Computed values

| compound | case | functional | remark | binding energy E$_b$ of the hafnium 4f7/2 level with respect to the vacuum level of the surface without adsorbates (calibrated to one measured line) [eV] |
|---|---|---|---|---|
| HfO$_2$(001) (monoclinic, clean surface) | surface Hf atom (bonded to 6 O; 0.8 Å below the adsorbate-free surface's top heavy atom) beside intact adsorbed RuCp2, surface concentration Γ = 0.95 nm⁻² | r²SCAN ΔSCF on r²SCAN+rVV10 geometries | its lab check passed, but had no case like this; the surface is metastable, as it has a lower form; its calibration, in a metal, may not carry over; a bond of the surface opens; less sure for a transition metal in a compound | 21.86 |